First-principles data

Crystal  Case  Method  Remark  Result
amorphous SiOC (9 at.% C, no H, modeled as Si42C10O64)  reaction Si-C + H2S → Si-SH + H-C of one molecule with one Si-C bond, at one 1.88 Å bond picked as typical, with the attacked Si bonded to 2 O and 2 C, and the leaving C to 4 Si at angles of 87°, 109° and 139° to the bond, with the molecule beside it, before it reacts  r2SCAN+rVV10  the glass is a bond-switching model  d(Si–C) between the attacked and leaving atoms 1.88 Å; Si–S distance (attacked atom to the molecule's S) 4.40 Å; r(S_mol···H_transferred) 1.34 Å; distance d(C–H) between the leaving and transferred atoms 5.19 Å
organosilicate glass (SiCOH) with 25% of its bridges as Si-CH2-Si (Si32C16O48H32 model)  reaction Si-C + HBr → Si-Br + H-C of one molecule with one Si-C bond, precursor complex at one representative site, r(Si–C) = 1.85 Å, first shell of attacked Si: 2 O + 2 C, of leaving C: 2 H + 2 Si, at 109°, 109° and 110° from the C–Si bond  r2SCAN+rVV10  the glass is a bond-switching model  d(Si–C) between the attacked and leaving atoms 1.85 Å; Si–Br distance (attacked atom to the molecule's Br) 3.68 Å; r(Br_mol···H_transferred) 1.43 Å; distance d(C–H) between the leaving and transferred atoms 2.66 Å
amorphous organosilicate dielectric (SiCOH) containing one -CH3 group per silicon atom (simulated as Si22C22O33H66)  reaction Si-CH3 + CH3OH → Si-OCH3 + CH4 of one molecule with one Si-CH3 bond, prior to cleavage of a single 1.84 Å Si–C bond chosen for a low-lying transition state, molecule next to it, target Si bearing 3 O and 1 C, departing C bearing 3 H and 1 Si at 111°, 111° and 112° to that bond  r2SCAN+rVV10  the glass is a bond-switching model  d(Si–C) between the attacked and leaving atoms 1.83 Å; Si–O distance (attacked atom to the molecule's O) 4.07 Å; r(O_mol···H_transferred) 0.97 Å; distance d(C–H) between the leaving and transferred atoms 3.46 Å
amorphous SiOCN containing 11 atomic percent hydrogen (modeled as Si40O40N18C10H14)  reaction Si-C + HCl → Si-Cl + H-C of one molecule with one Si-C bond, after reaction, 2.02 Å bond chosen as representative, attacked site SiO_2C_2, leaving C bound to 4 Si at 100°, 110° and 122° to the reacting bond  r2SCAN+rVV10  the glass is a bond-switching model; other bonds change too  d(Si–C) between the attacked and leaving atoms 3.76 Å; Si–Cl distance (attacked atom to the molecule's Cl) 2.27 Å; r(Cl_mol···H_transferred) 3.96 Å; distance d(C–H) between the leaving and transferred atoms 1.11 Å